an O vacancy holding one H in amorphous In-Ga-Zn oxide (In:Ga:Zn = 4:2:3) (charge -1, with H bonded to Zn at 1.64 Å, In at 2.03 Å, and 2.68 Å from the nearest O) was studied in r2SCAN (remark: a learned potential made the glass; this method's wavenumbers just missed their lab check), where its wavenumber of the stiffest harmonic H mode equals 1566 1/cm and its Bader charge of the hydrogen atom equals -0.47 e. An O atom (bonded to 1 In and 3 Zn; 3.45 Å from the defect) at interstitial H (charge +1; as a hydroxyl; nearest metals Zn at 2.5 Å, Zn at 2.5 Å, Zn at 2.6 Å, Zn at 2.6 Å and Zn at 2.6 Å) in amorphous indium zinc oxide with an atomic In:Zn ratio of 1:3 was studied in LAK on r2SCAN geometries (remark: such values missed their lab check; a learned potential made the glass; includes a lasting rearrangement of the glass), where its ¹⁷O C_Q equals 1.72 MHz. Within HSE06, the aluminum self-interstitial ($\mathrm{Al_{i}}$) in AlN (charge 0, spin 1/2, about Cs symmetry, nucleus: N with 4 Al at 1.85 to 1.90 Å, 3.65 Å from the atom with the most spin) is found to have a principal component of A(¹⁴N) with the smallest absolute value of 26.9 MHz, a nitrogen-14 hyperfine interaction tensor eigenvalue with the middle absolute value of 27.1 MHz, a principal ¹⁴N hyperfine coupling constant of largest magnitude of 35.0 MHz and a core polarisation term of the ¹⁴N isotropic HFCC of -2.12 MHz. Within r2SCAN+rVV10, the reaction Y-O + H2O → Y-OH + H-O of one molecule with one Y-O bond in amorphous Y2O3 (at one 2.27 Å bond picked for a low product and as typical, with the attacked Y bonded to 7 O, and the leaving O to 4 Y at angles of 93°, 123° and 133° to the bond, at the transition state) (remark: a learned potential made the glass; other bonds change too; the attacked bond doesn't fully break) is found to have an imaginary frequency ω$_i$ of the unstable mode in an otherwise rigid glass of 549 1/cm, an interatomic distance from the attacked Y center to the leaving-group O of 2.38 Å, an Y–O_mol distance at the attacked Y of 2.44 Å, a distance between the O of the molecule and the transferred H of 1.15 Å and an O(leaving)–H(transferred) distance of 1.32 Å. the gas-phase dissociation MoO2I2 → MoO2I + I was studied in CCSD(T)//ωB97X-D3(BJ) (remark: not checked against measurements; some of this molecule's thresholds have a large triples correction), where its 0 K bond dissociation energy equals 2.87 eV. Within RPBE//r2SCAN+rVV10, the reaction Zn(NMe2)* + F* + HNMe2(g) → Zn(NMe2)2* + HF(g) at a top Zn atom (originally bonded to 4 F and 1 O) on fluorinated wurtzite ZnO(10-10), with 11.9 F per nm² (1.34 nm² cell) (remark: not checked against measurements; the last uptake includes an O atom's return to its site; the surface is metastable, as it has a lower form) is found to have a reaction energy of ligand uptake of 0.45 eV. Mg on Al's site in α-Al2O3 (space group R-3c) (charge -1, no free-carrier scattering, 1e20 defects/cm³) was studied in r2SCAN + T-matrix and Boltzmann transport (remark: this method missed its lab check on dopants that give free carriers; the defect's scattering is probably a little low), where its κ$_{lat}$ perpendicular to c at 300 K equals 37.5 W/mK and its κ$_L$ ∥ c at 300 K equals 39.1 W/mK. Within r2SCAN, a peroxide defect (q = +2) formed by hole self-trapping in amorphous In-Zn oxide with In:Zn = 1:2 (on atoms within a few Å of an O site at the top of the valence band, originally bonded to Zn at 1.99 Å, In at 2.12 Å, In at 2.41 Å, Zn at 2.49 Å) (remark: a learned potential made the glass; not checked against measurements, and a related check on crystals missed; a single hole may be bound too weakly; one site in one model; includes a lasting rearrangement of the glass; a lower form of another sort isn't counted; the holes would rather be in the valence band) is found to have an effective electron correlation energy (U) of -0.57 eV. Cl atom adsorbed on Mo(110) at an O precoverage of 5.3 nm⁻² (supercell area of 1.12 nm²) was studied in optB88-vdW//rev-vdW-DF2 (remark: the same calculation in rev-vdW-DF2 missed its lab check on clean surfaces), where its adsorption energy ΔE$_{ads}$ (exothermic negative) equals -4.09 eV and its ΔΔE_ads vs. clean surface (positive = weaker binding) equals 0.28 eV. Within B2GP-PLYP-D3(BJ)//ωB97X-D3(BJ), the gas-phase dissociation RhCp2 → RhCp + Cp (remark: not checked against measurements) is found to have a 0 K bond dissociation energy of 4.13 eV. Within RPBE-D3//r2SCAN+rVV10, TaCl5 adsorbed on amorphous Si3N4 with 4.3 NH2 and 4.3 NH per nm² (coverage 0.86 per nm², intact) (remark: not checked against measurements; one small patch, and a learned potential made the glass; the surface is metastable, as it has a lower form; a bond of the surface opens) is found to have an adsorbate binding energy E$_b$ (more negative = stronger binding) of -1.93 eV. Within LAK on r2SCAN geometries, an O atom (of a hydroxyl; neighbours Zn at 2.03 Å (which has 5 O), Zn at 2.10 Å (4 O), In at 2.23 Å (5 O); H at 0.976 Å; 0.98 Å from the defect) at interstitial H (charge +1; as a hydroxyl; nearest metals Zn at 2.5 Å, Zn at 2.6 Å, In at 2.8 Å, Zn at 2.9 Å and Zn at 3.0 Å) in In-Ga-Zn oxide (amorphous, 2:1:2 metal atomic ratio) (remark: such values missed their lab check; a learned potential made the glass) is found to have a ¹⁷O C_Q of -6.35 MHz and a quadrupolar asymmetry of 0.31. SiMe3(OEt) adsorbed on bare Cu2O(111) (molecularly adsorbed at 0.81 per nm²) was studied in RPBE-D3//r2SCAN+rVV10 (remark: not checked against measurements), where its adsorbate binding energy E$_b$ (more negative = stronger binding) equals -1.36 eV. an isolated neutral N–Mo atom pair (for the lowest-energy unrestricted determinant found) was studied in scalar-relativistic r2SCAN, where its difference between the numbers of majority- and minority-spin electrons at 0.15 Å equals 1, its difference between the numbers of majority- and minority-spin electrons at 0.2 Å equals 1, its difference between the numbers of majority- and minority-spin electrons at 0.25 Å equals 1, its difference between the numbers of majority- and minority-spin electrons at 0.3 Å equals 1, its difference between the numbers of majority- and minority-spin electrons at 0.35 Å equals 1 and its difference between the numbers of majority- and minority-spin electrons at 0.4 Å equals 1. the reaction Ti(N(CH3)2)3(NH2)(Cp)* → Ti(N(CH3)2)2(NH2)(Cp)* + N(CH3)2* on N/Ti-terminated TiN(100) was studied in optB88-vdW//rev-vdW-DF2 (remark: the same calculation in rev-vdW-DF2 missed its lab check), where its transition-state energy relative to the adsorbed reactant equals 0.54 eV. The 60 In atoms in amorphous In-Zn oxide (In:Zn = 5:1) (defect-free, quenched sample 1) was studied in LAK on r2SCAN geometries (remark: such values missed their lab check, which had only other elements; a learned potential made the glass), where its overall mean magnitude of the ¹¹⁵In NMR quadrupolar coupling C_Q equals 208 MHz, its mean absolute ¹¹⁵In C_Q of the 3 InO4 sites equals 208 MHz, its mean absolute ¹¹⁵In C_Q of the 19 InO5 sites equals 225 MHz and its mean absolute ¹¹⁵In C_Q of the 38 InO6 sites equals 200 MHz. gaseous Ti(NH2)(NMe2)2 (name: amidobis(dimethylamido)titanium) was studied in binary-encounter-Bethe (BEB) theory on Hartree-Fock orbitals with an ωB97M-V threshold (remark: not checked against measurements; Hartree-Fock's electronic state may differ from DFT's), where its Maxwellian EII rate coefficient at kT_e = 2 eV equals 1.2e-15 m³/s, its Maxwellian EII rate coefficient at kT_e = 3 eV equals 6.4e-15 m³/s, its Maxwellian EII rate coefficient at kT_e = 5 eV equals 3.3e-14 m³/s and its Maxwellian EII rate coefficient at kT_e = 10 eV equals 1.6e-13 m³/s. Within ωB97X-D3(BJ), gaseous GeH3(NHMe)⁺ (doublet, cation of: (methylamino)germane) is found to have a Hirshfeld charge on Ge of 0.49 e, a q$_{Hirshfeld}$ of each terminal H on the central Ge of 0.00 e, a Hirshfeld charge on the methylamido ligand of 0.51 e, a Hirshfeld spin population ρ$_{spin}$(Ge) of 0.03, an integrated spin density per monoatomic H ligand of the central Ge (Hirshfeld partitioning) of 0.01 and a Hirshfeld spin population on the methylamido ligand of 0.93. a free-standing ZrO$_2$ slab (parent phase: polar orthorhombic Pca21, orientation: (001), cation layers: 2) (polar c axis, in-plane lattice parameters relaxed, as-cut surface areas, clean surfaces, faces labeled by the as-cut polarization) was studied in r2SCAN+rVV10 (remark: not checked against measurements; the film left that phase as it relaxed, and what it became depends on the search; the k-mesh can miss a band edge), where its IE (positive polar face) equals 8.59 eV, its IP on the negative side of the polarization equals 8.59 eV, its electron affinity E$_{vac}$ − E$_C$ on the side with positive bound polarization charge equals 3.51 eV, its depth of the conduction band minimum below the vacuum level of the negative polar face equals 3.51 eV and its calculated E$_g$ (counting any surface states) equals 5.08 eV. interstitial B at the Σ11 (113)[1-10] symmetric tilt grain boundary in fluorite CoSi2 (GB solute coverage = 2.13 atoms nm⁻²) was studied in PBEsol + Landauer transport (remark: the same calculation in r2SCAN missed its lab check on pure metals' clean boundaries; may not be converged), where its segregation-induced change in GB specific resistance equals 0.8 fΩ m², its specific resistance equals 2.68 fΩ m², its electron reflection coefficient R (mean) equals 68.4 % and its areal Landauer conductance equals 0.2557 ×10¹⁵ S/m². Within rev-vdW-DF2, SiCl$_2$ on W(110) (remark: this method missed its lab check on binding energies; some starts fell apart, so it may be short-lived) is found to have a ΔG$_{ads}$ (harmonic approximation, 200 °C, 10 Pa) of -1.77 eV, a ΔG$_{ads}$ (harmonic approximation, 300 °C, 10 Pa) of -1.51 eV and a ΔG$_{ads}$ (harmonic approximation, 400 °C, 10 Pa) of -1.25 eV. the reaction Mo((CH3)3CN)2(CH3NCH2)(N(CH3)2)* → Mo((CH3)3CN)2(N(CH3)2)* + CH3NCH2* on Si-terminated tetragonal MoSi2(112) was studied in RPBE//rev-vdW-DF2, where its transition-state energy relative to the adsorbed reactant equals 0.61 eV. An O atom (bonded to 1 In and 2 Ga at 1.84 to 2.35 Å) in In-Ga-Zn oxide (amorphous, 1:3:2 metal atomic ratio) (quenched sample no. 7, free of defects) was studied in r2SCAN (remark: such values missed their lab check; a learned potential made the glass), where its ¹⁷O C_Q equals 5.96 MHz and its quadrupolar asymmetry equals 0.32. monoclinic (P21/c) Hf0.5Zr0.5O2 with Ca on 3.12% of the cation sites and compensating vacancies on 1.56% of the O sites (clamped to the polar phase's (001) plane at 0% biaxial strain, in its own lowest orientation, one quasi-random Zr16Hf15CaO63 cell) was studied in LDA (remark: not checked against measurements), where its relative energy with respect to the ferroelectric Pca2_1 film equals -31.4 meV per formula unit.